At the ωB97M-V//ωB97X-D3(BJ) level, the gas-phase dissociative ionization e⁻ + n-Si4H10 → SiH3SiHSiH2SiH3 + H⁺ + 2 e⁻ (parent molecule: tetrasilane) (remark: not checked against measurements) shows a thermodynamic threshold energy at 0 K of 17.12 eV.

At the ωB97M-V//ωB97X-D3(BJ) level, dissociative electron attachment to gas-phase GeF3(NH2) forming NH2⁻ and GeF3 (remark: not checked against measurements) shows a thermodynamic threshold energy at 0 K of 3.15 eV.

According to B2GP-PLYP-D3(BJ)//ωB97X-D3(BJ), dissociative electron ionisation of an isolated RhHCl molecule into RhH⁺, atomic chlorine and 2 outgoing electrons (remark: not checked against measurements) has a thermodynamic threshold energy at 0 K of 11.63 eV.

At the ωB97M-V//ωB97X-D3(BJ) level, dissociative electron attachment to gas-phase IrOCl3 yielding IrCl3⁻ + O (remark: not checked against measurements; unsure, as CCSD(T) disagrees; a ground state's spin is unsure) shows a thermodynamic threshold energy at 0 K of 0.10 eV.

At the r²SCAN-D4//ωB97X-D3(BJ) level, the loss of Cl⁻ from GeCl2I2 on gas-phase electron attachment to leave neutral GeClI2 (remark: not checked against measurements) shows a thermodynamic threshold energy at 0 K of -0.10 eV.

At the ωB97M-V//ωB97X-D3(BJ) level, the gas-phase dissociative electron attachment e⁻ + TiCl4(OMe2) → TiCl4⁻ + Me2O (remark: not checked against measurements) shows a thermodynamic threshold energy at 0 K of -2.70 eV.

According to B2GP-PLYP-D3(BJ)//ωB97X-D3(BJ), the gas-phase dissociative electron attachment e⁻ + SnH2(OMe)2 → SnH(OMe)2 + H⁻ (remark: not checked against measurements) has a thermodynamic threshold energy at 0 K of 2.48 eV.

At the ωB97M-V//ωB97X-D3(BJ) level, the gas-phase dissociative ionization e⁻ + GeMe(NH2) → Ge(NH2)⁺ + CH3 + 2 e⁻ (remark: not checked against measurements) shows a thermodynamic threshold energy at 0 K of 9.50 eV.